formula & space group & system & theory & remark & result \\
\hline
3C-SiC & F-43m & Be on Si's site, charge -1, 1 unpaired electron, no free-carrier scattering, 1e20 defects/cm³ & r2SCAN + T-matrix and Boltzmann transport & this method missed its lab check on dopants that give free carriers; the defect's scattering is probably a little low; leaves out scattering by the defect's spin or reorientation; may not be converged in the phonon mesh & lattice contribution to thermal conductivity at 300 K including boundary scattering with L$_b$ = 20 nm 31.4 W/m-K; lattice contribution to thermal conductivity at 300 K including boundary scattering with L$_b$ = 100 nm 74.0 W/m-K; lattice contribution to thermal conductivity at 300 K including boundary scattering with L$_b$ = 1000 nm 143 W/m-K \\
β-trisilicon tetranitride & - & Sc$_{\mathrm{Si}}$, q = -1, defect density 1×10²⁰ cm⁻³, without phonon-carrier scattering, orientational average & r2SCAN + T-matrix and Boltzmann transport & this method missed its lab check on dopants that give free carriers; the defect's scattering is probably a little low; this method makes the pure crystal's conductivity far too high & lattice thermal conductivity at 300 K with defect scattering from force-constant changes only 89.9 W/m-K \\
wurtzite AlN & P63mc & H on N's site, neutral, H relaxed off the site, like an interstitial beside a vacancy, averaged over directions & HSE06 (partly with r2SCAN force constants) + T-matrix and Boltzmann transport & the same calculation in r2SCAN missed its lab check & phononic thermal conductivity at 300 K with 1 × 10¹⁷ defects per cubic centimeter 339 W/m-K; 300 K lattice thermal conductivity at a defect density of 1E18 cm-3 330 W/m-K; phonon contribution to the thermal conductivity at 300 K with 1 × 10¹⁹ defects per cm³ 271 W/m-K; κ$_{ph}$ (T = 300 K, N$_{def}$ = 1 × 10²⁰ cm⁻³) 133 W/m-K; phonon heat conductivity for 1 × 10²¹ defects per cubic centimeter at 300 K 41.7 W/m-K \\
cubic indium monophosphide & F$\bar{4}$3m & O$_{\mathrm{P}}$, electrically neutral, paramagnetic with 1 unpaired e⁻ & HSE06 (partly with r2SCAN force constants) + T-matrix and Boltzmann transport & the same calculation in r2SCAN missed its lab check; leaves out scattering by the defect's spin or reorientation & phononic thermal conductivity at 300 K with 1 × 10¹⁷ defects per cubic centimeter 71.7 W/m-K; 300 K lattice thermal conductivity at a defect density of 1E18 cm-3 71.2 W/m-K; phonon contribution to the thermal conductivity at 300 K with 1 × 10¹⁹ defects per cm³ 67.3 W/m-K; κ$_{ph}$ (T = 300 K, N$_{def}$ = 1 × 10²⁰ cm⁻³) 47.7 W/m-K; phonon heat conductivity for 1 × 10²¹ defects per cubic centimeter at 300 K 22.3 W/m-K \\
c-boron nitride & - & Fe$_{\mathrm{B}}$, defect charge +1, concentration 1e20 cm⁻³, carrier-phonon scattering not included & PBEsol (partly with r2SCAN force constants) + T-matrix and Boltzmann transport & the same calculation in r2SCAN missed its lab check on dopants that give free carriers; the defect's scattering is probably a little low; from a small supercell, whose images affect the defect strongly & lattice contribution to thermal conductivity at 300 K including boundary scattering with L$_b$ = 20 nm 58.4 W/m-K; lattice contribution to thermal conductivity at 300 K including boundary scattering with L$_b$ = 100 nm 143 W/m-K; lattice contribution to thermal conductivity at 300 K including boundary scattering with L$_b$ = 1000 nm 248 W/m-K \\
IGZO & R3m & Co$_{\mathrm{In}}$, ordered structural model, uncharged defect, orientation-averaged & r2SCAN + T-matrix and Boltzmann transport & this method missed its lab check; the real, disordered material conducts heat much less well & phononic thermal conductivity at 300 K with 1 × 10¹⁷ defects per cubic centimeter 24.8 W/m-K; 300 K lattice thermal conductivity at a defect density of 1E18 cm-3 24.7 W/m-K; phonon contribution to the thermal conductivity at 300 K with 1 × 10¹⁹ defects per cm³ 24.6 W/m-K; κ$_{ph}$ (T = 300 K, N$_{def}$ = 1 × 10²⁰ cm⁻³) 23.0 W/m-K; phonon heat conductivity for 1 × 10²¹ defects per cubic centimeter at 300 K 16.6 W/m-K \\
α-aluminum(III) oxide & R$\bar{3}$c & Fe$_{\mathrm{Al}}$, orientation-averaged, defect charge +2, spin moment 3 μ$_B$, concentration 1·10²⁰ cm⁻³, neglecting scattering by free electrons and holes & PBEsol (partly with r2SCAN force constants) + T-matrix and Boltzmann transport & the same calculation in r2SCAN missed its lab check on dopants that give free carriers; the defect's scattering is probably a little low; leaves out scattering by the defect's spin or reorientation & lattice contribution to thermal conductivity at 300 K including boundary scattering with L$_b$ = 20 nm 11.0 W/m-K; lattice contribution to thermal conductivity at 300 K including boundary scattering with L$_b$ = 100 nm 17.7 W/m-K; lattice contribution to thermal conductivity at 300 K including boundary scattering with L$_b$ = 1000 nm 26.2 W/m-K \\
wurtzite gallium mononitride & P6$_3$mc & Zn$_{\mathrm{i}}$, defect charge +2, concentration 1e20 cm⁻³, carrier-phonon scattering not included & r2SCAN + T-matrix and Boltzmann transport & this method missed its lab check on dopants that give free carriers; the defect's scattering is probably a little low & κ$_L$ (⊥ c, 300 K) 101 W/m-K; phonon thermal conductivity parallel to the c-axis at T = 300 K 96.5 W/m-K \\
alpha-gallium sesquioxide & - & As$_{\mathrm{O}}$, q = -1, without phonon-carrier scattering, orientational average & HSE06 (partly with r2SCAN force constants) + T-matrix and Boltzmann transport & the same calculation in r2SCAN missed its lab check on dopants that give free carriers; the defect's scattering is probably a little low & phononic thermal conductivity at 300 K with 1 × 10¹⁷ defects per cubic centimeter 14.7 W/m-K; 300 K lattice thermal conductivity at a defect density of 1E18 cm-3 14.6 W/m-K; phonon contribution to the thermal conductivity at 300 K with 1 × 10¹⁹ defects per cm³ 13.8 W/m-K; κ$_{ph}$ (T = 300 K, N$_{def}$ = 1 × 10²⁰ cm⁻³) 10.3 W/m-K; phonon heat conductivity for 1 × 10²¹ defects per cubic centimeter at 300 K 5.11 W/m-K \\
bixbyite diindium trioxide & - & K$_{\mathrm{In}}$, In position of site symmetry S$_6$, defect charge -2, defect density 1E20/cm³, electron-phonon scattering not included & HSE06 (partly with r2SCAN force constants) + T-matrix and Boltzmann transport & the same calculation in r2SCAN missed its lab check on dopants that give free carriers & lattice thermal conductivity at 300 K with defect scattering from the mass difference only 12.4 W/m-K \\
wurtzite beryllium monoxide & P6$_3$mc & Zn$_{\mathrm{Be}}$, q = -2, defect density 1×10²⁰ cm⁻³, without phonon-carrier scattering, orientational average & r2SCAN + T-matrix and Boltzmann transport & this method missed its lab check on dopants that give free carriers; the defect's scattering is probably a little low & lattice thermal conductivity at 300 K with defect scattering from force-constant changes only 126 W/m-K \\
diamond cubic elemental silicon & - & Ta$_{\mathrm{Si}}$, net charge: -1, unpaired electrons: 2, free-carrier scattering omitted & HSE06 (partly with r2SCAN force constants) + T-matrix and Boltzmann transport & the same calculation in r2SCAN missed its lab check on dopants that give free carriers; leaves out scattering by the defect's spin or reorientation; rough, as it's largely extrapolated to long waves; from a small supercell, whose images affect the defect strongly & phonon heat conductivity for 1 × 10²¹ defects per cubic centimeter at 300 K 16.1 W/m-K \\